- amorphous ternary oxide containing indium and gallium in a mole ratio of 1 to 5, O atom (bonded to 1 In and 2 Ga; 3.28 Å from the defect) at interstitial H (charge -1; as a hydroxyl; nearest metals Ga at 2.6 Å, Ga at 2.6 Å, Ga at 2.7 Å, Ga at 2.8 Å and Ga at 3.0 Å): HSE06 on r2SCAN geometries (remark: such values missed their lab check; a learned potential made the glass; metals trap two of the electrons, and in HSE06 such forms are almost never as stable as charge +1; includes a lasting rearrangement of the glass) ¹⁷O quadrupole coupling constant (C_Q) 1.72 MHz
- amorphous ternary oxide containing indium and gallium in a mole ratio of 1 to 2, O atom (bonded to 3 Ga; 3.95 Å from the defect) at interstitial H (charge -1; as H on metal; nearest metals Ga at 1.6 Å, In at 2.5 Å, Ga at 2.7 Å, Ga at 2.8 Å and In at 3.5 Å): LAK on r2SCAN geometries (remark: such values missed their lab check; a learned potential made the glass; usually not the lowest form at this charge; includes a lasting rearrangement of the glass) ¹⁷O quadrupole coupling constant (C_Q) 3.94 MHz
- amorphous ternary oxide containing indium and zinc in a mole ratio of 5 to 1, O atom (bonded to 4 In; 2.51 Å from the defect) at interstitial H (charge +1; as a hydroxyl; nearest metals In at 2.6 Å, In at 2.6 Å, In at 2.6 Å, In at 2.8 Å and Zn at 2.8 Å): HSE06 on r2SCAN geometries (remark: such values missed their lab check; a learned potential made the glass; includes a lasting rearrangement of the glass; the sign means little, as η is near 1) ¹⁷O quadrupole coupling constant (C_Q) -1.55 MHz
- amorphous In-Ga-Zn-O (In:Ga:Zn = 2:1:2), O atom (bonded to 1 Ga and 3 Zn at 1.88 to 2.06 Å), no defects, quench #5: LAK on r2SCAN geometries (remark: such values missed their lab check; a learned potential made the glass; the sign means little, as η is near 1) ¹⁷O quadrupole coupling constant (C_Q) 2.90 MHz
- amorphous ternary oxide containing gallium and zinc in a mole ratio of 5 to 1, O atom (bonded to 2 Ga and 1 Zn; 3.00 Å from the defect) at an O vacancy (charge 0; the missing O was bonded to 2 Ga and 1 Zn; nearest metals Ga at 1.3 Å, Zn at 1.8 Å, Ga at 2.4 Å, Ga at 2.9 Å and Zn at 3.5 Å): r2SCAN meta-GGA (remark: such values missed their lab check; a learned potential made the glass) ¹⁷O quadrupole coupling constant (C_Q) 5.23 MHz, quadrupole asymmetry parameter η 0.44
- amorphous ternary oxide containing indium and zinc in a mole ratio of 1 to 1, O atom (bonded to 1 In and 2 Zn; 3.56 Å from the defect) at an O vacancy (charge +2; the missing O was bonded to 1 In and 2 Zn; nearest metals Zn at 2.0 Å, In at 2.1 Å, Zn at 2.4 Å, Zn at 3.4 Å and Zn at 3.4 Å): LAK on r2SCAN geometries (remark: such values missed their lab check; a learned potential made the glass; includes a lasting rearrangement of the glass) ¹⁷O quadrupole coupling constant (C_Q) 4.44 MHz
- amorphous In-Ga-Zn oxide (In:Ga:Zn = 5:1:6), O atom (bonded to 2 In and 2 Zn; 2.90 Å from the defect) at interstitial H (charge +1; as a hydroxyl; nearest metals Zn at 2.2 Å, In at 2.5 Å, Zn at 2.5 Å, In at 2.5 Å and In at 2.6 Å): HSE06 on r2SCAN geometries (remark: such values missed their lab check; a learned potential made the glass) ¹⁷O quadrupole coupling constant (C_Q) 2.30 MHz
- amorphous ternary oxide containing gallium and zinc in a mole ratio of 1 to 5, O atom (bonded to 4 Zn at 1.85 to 2.06 Å), no defects, quench #3: LAK on r2SCAN geometries (remark: such values missed their lab check; a learned potential made the glass) ¹⁷O quadrupole coupling constant (C_Q) 1.91 MHz